TiBr2 (titanium bromide) [Fm-3m, No. 225] by PBEsol → E_f -0.96 eV atom⁻¹; vs experimental value: TiBr2 (P-3m1): formation enthalpy -402 kJ/mol (298.15 K)
HfWN2 (hafnium tungsten nitride) [P-6m2, No. 187] by LDA → E_f -1.31 eV atom⁻¹
SnGeS4 [I-4, No. 82] by PBEsol → E_f -0.34 eV atom⁻¹
wurtzite CdS [P63mc, No. 186] by SevenNet-0 (machine-learned potential) (remark: doubtful: it includes the strain energy of another functional's geometry) → E_f -0.63 eV atom⁻¹; vs experimental value: formation enthalpy -34.6 kcal/mol (291 K)
RuPt2Te6 [C2/m] by r2SCAN (remark: doubtful: it includes the strain energy of another functional's geometry) → E_f -0.35 eV atom⁻¹
Hf3ZrN2 (hafnium zirconium nitride) [Immm, No. 71] by LDA (remark: doubtful: it includes the strain energy of another functional's geometry) → E_f -1.66 eV atom⁻¹
Sc2AgGeN4 [P-6m2, No. 187] by SevenNet-0 (machine-learned potential) → E_f -0.61 eV atom⁻¹
intermetallic Co3NiCu2 [Cm, No. 8] by PBE → E_f 0.07 eV atom⁻¹
Pb2TiRuO6 (lead titanium ruthenium oxide) [P4/mmm, No. 123] by PBEsol → E_f -1.69 eV atom⁻¹
Cs4NbPtF12 (cesium niobium platinum fluoride) [P-3m1, No. 164] by SevenNet-l3i5 (machine-learned potential) → E_f -2.67 eV atom⁻¹
NaKHgTe2 (sodium potassium mercury telluride) [P-4m2, No. 115] by AM05 (remark: doubtful: it relaxed to a cell whose proportions differ from the given one's by over 8%) → E_f -0.51 eV atom⁻¹
Cd5HgS3Te3 [P3m1, No. 156] by PBE → E_f -0.44 eV atom⁻¹
SbNbP2Cl2 [P3m1, No. 156] by vdW-DF-C09 (remark: doubtful: it includes the strain energy of another functional's geometry) → E_f -0.52 eV atom⁻¹
brownmillerite-type Sr2In2O5 by PBEsol+D3(BJ) → E_f -2.34 eV atom⁻¹
Sn7Si5 [Cm] by r2SCAN+rVV10 (remark: doubtful: it includes the strain energy of another functional's geometry) → E_f 0.14 eV atom⁻¹
K2ZnMnF7 (potassium zinc manganese fluoride) [Imma, No. 74] by PBE+U → E_f -2.89 eV atom⁻¹
intermetallic Pd2NiCd [Pmm2, No. 25] by SevenNet-0 (machine-learned potential) → E_f -0.10 eV atom⁻¹
Li3Ag [P63/mmc] by PBEsol → E_f -0.12 eV atom⁻¹
CuScO2 (copper scandium oxide) [P4/mmm, No. 123] by MACE-MPA-0 (machine-learned potential) → E_f -1.97 eV atom⁻¹
Co3Ni3Cd2N2 (cobalt nickel cadmium nitride) [Pmmm, No. 47] by BLYP (remark: doubtful: it includes the strain energy of another functional's geometry) → E_f 0.03 eV atom⁻¹
K4Ag2AsBi [Amm2, No. 38] by LDA (remark: doubtful: it includes the strain energy of another functional's geometry) → E_f -0.36 eV atom⁻¹
Sc2InGaO6 [P-3m1] by WC (remark: doubtful: it includes the strain energy of another functional's geometry) → E_f -2.53 eV atom⁻¹
Pb2Hg2SeTe3 [Pm, No. 6] by LDA → E_f -0.22 eV atom⁻¹
Cs2AuBiI6 (cesium gold bismuth iodide) [P4/mmm, No. 123] by r2SCAN → E_f -1.01 eV atom⁻¹